Simulation summary

We ran r2SCAN on r2SCAN+rVV10 geometries on a surface O atom (bonded to 2 Si; 1.6 Å below the surface's top heavy atom; one of 14 alike) of amorphous SiO₂ surface at a coverage of 4.1 Si-CH₃ groups per nm² (remark: one small patch, and a learned potential made the glass) and found that its Bader charge of O (ground state) is -1.64 e, its Bader charge of O (with the core hole, counting its charge) is -0.92 e and its range of the initial-state O 1s shifts over the like atoms (highest less lowest) is 0.63 eV.